Calculations on Si on O's site in rutile TiO2 (P42/mnm) (with the pure elements as reservoirs) with rev-vdW-DF2 with HSE06 band edges (remark: an unsure finite-size correction; not checked against measurements) yield a formation energy with Fermi level in mid gap of -2.94 eV and a most stable charge with Fermi level in mid gap of 6 e.
With r2SCAN+rVV10 with HSE06 band edges, we obtain for a P(Se) center in alpha-As₂Se₃ (Wyckoff site 4e with 2 As neighbors at an average distance of 2.41 Å, chemical potentials set to those of the pure elements) (remark: not checked against measurements) a formation energy with Fermi level in mid gap of 1.25 eV and a most stable charge with Fermi level in mid gap of -1 e.